DFT results

RbAsCl3F (space group P1, #1), ε_biax = -4.5% in the (001) plane, all other strains zero; HSE06; computed energy gap 4.53 eV
NbV2B6 (space group P6/mmm, #191); PBEsol; ΔEf -0.77 eV per atom
Heusler MnCo2Si (space group Fm-3m), +1% biaxial strain in the (001) plane, other dimensions held; PBEsol+SOC; density of states N(E) averaged over approximately EF ± 0.2 eV 0.304 states/eV per atom; maximum site-projected spin moment 2.967 Bohr magnetons; largest orbital moment magnitude on any atom 0.027 Bohr magnetons [lab value: unstrained MnCo2Si (Heusler, Fm-3m): ordered moment = 3.57 μB (for Mn)]
Rb2KTcO4 (space group I-4, #82), at a pressure of 10 GPa; r2SCAN+D3(BJ)-ATM; wavenumber of the lowest-lying optical phonon at the Brillouin zone centre (negative if imaginary) 83.84 1/cm; mean high-frequency relative permittivity 3.477; zero-frequency electronic refractive index (directional average) 1.865
GaN (gallium nitride), +1% biaxial strain parallel to (11-20); HSE06; computed minimum direct band gap 3.022 eV [lab value: unstrained GaN (P63mc): band gap = 3.4 eV (bulk)]
Mg3Sc4Ir (space group P4/mmm, #123); SevenNet-l3i5 (machine-learned potential); wavenumber of the lowest-lying optical phonon at the Brillouin zone centre (negative if imaginary) 45.18 1/cm
TaNb2Au6Al3 (space group Cmmm); HSE06; computed energy gap 0.00 eV
TaRu2Ti (space group Fm-3m, #225); BEEF-vdW; V/N 15.4 Å3/atom